Crystal	Symmetry	Case	Theory	Remark	Result
monoclinic ZrO2	-	O-site N next to Zr-site Ti, charge 0, spin 1/2, on the O site with 3 Zr at a mean 2.09 Å, about C1 symmetry, nucleus: O with 3 Zr at 2.03 to 2.18 Å, 2.82 Å from the atom with the most spin	HSE06 hybrid DFT	this charge is never the stable one; the sign means little, as η is near 1	¹⁷O NQCC -0.77 MHz; EFG asymmetry parameter η 0.96
β-Si3N4	P6_3/m, #176	Si-site Os, charge +1, spin 1/2, about Cs symmetry, nucleus: Si with 4 N at 1.71 to 1.73 Å, 3.02 Å from the atom with the most spin, mean of 2 alike	HSE06 hybrid DFT	the isotropic part lacks core polarization	²⁹Si principal hyperfine coupling constant (smallest in magnitude) 3.24 MHz; ²⁹Si hyperfine parameter A2 (principal values ordered by magnitude) 4.72 MHz; ²⁹Si HF tensor principal value Aii (largest in magnitude) 5.34 MHz
Si3Ge (space group P-4m2) in which Te replaces 3.12% of the Ge atoms (3.8×10²⁰ cm⁻³)	-	ordered alloy, neutral dopants in a periodic supercell, undoped r2SCAN lattice parameters, without SOC	r2SCAN meta-GGA	the same calculation in HSE06 missed its lab check	theoretical Eg(charged) − Eg(neutral) for the undoped host with as many extra electrons in jellium -0.001 eV
4H-SiC(000-1) with a full H monolayer on the surface C atoms, after 3.1 nm⁻² of the H have been replaced by Cl	-	lateral cell area of 0.98 nm²	r2SCAN+rVV10	on the hexagonally stacked one of this polytype's two terraces; this method missed its lab check on level shifts	vacuum potential energy step change from the unmodified surface, relative to the deep-slab potential 1.27 eV